| formula | space group | theory | result | experiment |
|---|---|---|---|---|
| Th<sub>3</sub>P<sub>2</sub>N<sub>2</sub> | #166 | r2SCAN | mean atomic volume 21.6 A^3/atom | - |
| SrZn<sub>2</sub>P<sub>2</sub> | #164 | HSE06 with spin-orbit coupling where it matters | effective mass of electrons 0.34 m_e | - |
| Li<sub>2</sub>O | #186 | HSE06 | theoretical band-gap energy 6.30 eV | Li2O (Fm-3m): band gap = 8.0 eV (single crystal) |
| zinc-blende ZnSe | - | HSE06 | theoretical band-gap energy 2.42 eV | band gap = 2.7 eV (zincblende, 298 K) |
| PdCu<sub>2</sub>Al<sub>6</sub> | #189 | r2SCAN | D<sub>calc</sub> 4.99 g cm⁻³; energy relative to the most stable decomposition products 106 meV/atom; crystal binding energy relative to isolated atoms 3.97 eV atom⁻¹; electronic density of states at the Fermi level N(E<sub>F</sub>) 0.40 per eV per atom | - |
| ThTc2Al3 | P6/mmm | PBE | total magnetic moment per atom 0.00 μ_B/atom | - |
| Nb4Hg | I4/mmm | optB86b-vdW | E<sub>f</sub> 0.10 eV atom⁻¹ | - |
| BaThBr<sub>6</sub> | #51 | r2SCAN+rVV10 | total magnetic moment per atom 0.00 μ_B/atom | - |
| SbAs3Te6 | P3m1 | optB86b-vdW | total magnetic moment per atom 0.00 μ_B/atom | - |
| DyWN2 | C2/m | r2SCAN | D<sub>calc</sub> 10.30 g cm⁻³; energy relative to the most stable decomposition products 486 meV/atom; electronic density of states at the Fermi level N(E<sub>F</sub>) 0.06 per eV per atom | - |
| CuAuSe4 | P21/m | HSE06 | theoretical minimum direct band gap 1.15 eV | - |
| MgGa2Te4 | P-42m | DD-RSH-CAM with spin-orbit coupling | theoretical DD-RSH-CAM direct–fundamental gap difference E<sub>g</sub>,dir − E<sub>g</sub> 0.00 eV | - |
| TlBaScBr<sub>6</sub> | #2 | r2SCAN | ε<sub>elec</sub> from r2SCAN 3.87 | - |
| Dion–Jacobson CsBa<sub>2</sub>Ta<sub>3</sub>O<sub>10</sub> | - | r2SCAN | D<sub>calc</sub> 7.39 g cm⁻³; energy relative to the most stable decomposition products -4 meV/atom; crystal binding energy relative to isolated atoms 6.74 eV atom⁻¹ | - |
| MgZn<sub>5</sub>O<sub>6</sub> | #157 | r2SCAN | E<sub>f</sub> -1.84 eV atom⁻¹ | - |
| Li<sub>3</sub>Al<sub>2</sub> | #166 | phonons alone in PBEsol, at 300 K | electron λ<sub>mfp</sub>(300 K) 17.1 nm | - |